Computed values

| crystal | space group | method | formation enthalpy [eV per atom] |
|---|---|---|---|
| HfTi<sub>2</sub>N<sub>3</sub> | C2/m | r²SCAN | -1.90 |
| LiBaAl3N4 | P42/m | r²SCAN | -1.28 |
| InGaN2 | Pna21 | r²SCAN+rVV10 | -0.42 |
| W<sub>3</sub>Cl<sub>2</sub>F<sub>14</sub> | P-1 | r²SCAN+rVV10 | -2.62 |
| (As<sub>4</sub>S<sub>5</sub>)(S<sub>8</sub>)<sub>3</sub> | P1 | r²SCAN+rVV10 | -0.02 |
| HfSnSe4 | P2/m | r²SCAN+rVV10 | -0.94 |
| TiGe<sub>2</sub>O<sub>6</sub> | Pmn2<sub>1</sub> | r²SCAN | -2.31 |
| A15 Mo<sub>3</sub>Os | - | r²SCAN | 0.00 |
| Al47PbSi16 | I4/mmm | PBEsol | 0.10 |
| Zn<sub>2</sub>AlSbSe<sub>2</sub> | Imm2 | r²SCAN | -0.64 |
| SrLaAlGeO<sub>6</sub> | I-4 | r²SCAN | -3.04 |
| Ga<sub>2</sub>CrTe<sub>4</sub> | P-3m1 | r²SCAN+rVV10 | -0.38 |
| TiMnSb | F-43m | r²SCAN | -0.28 |
| CaHgC<sub>4</sub> | P6/mmm | r²SCAN+rVV10 | -0.18 |
| Cd<sub>2</sub>In<sub>2</sub>Te<sub>5</sub> | C2 | r²SCAN+rVV10 | -0.48 |
| Ga<sub>4</sub>As<sub>2</sub>O<sub>9</sub> | P-4n2 | r²SCAN | -1.76 |
| Ge<sub>2</sub>Si | I4/mmm | r²SCAN | 0.11 |
| Sr<sub>2</sub>Sc<sub>5</sub>In<sub>3</sub>O<sub>2</sub> | I4/mmm | r²SCAN | -1.43 |
| Ca<sub>11</sub>CdW<sub>2</sub>O<sub>12</sub>F<sub>12</sub> | P1 | r²SCAN+rVV10 | -3.51 |
| PbZr<sub>2</sub>N<sub>2</sub> | P4/nmm | r²SCAN | -1.39 |
| Bi<sub>2</sub>MgS<sub>4</sub> | C2/m | HSE06 | -0.72 |
| Ru<sub>2</sub>B | P6<sub>3</sub>/mmc | r²SCAN | -0.18 |
| CsPd2Rh2O8 | P42/m | r²SCAN | -0.89 |
| Ca17CuMo5ReO36 | P1 | r²SCAN | -2.83 |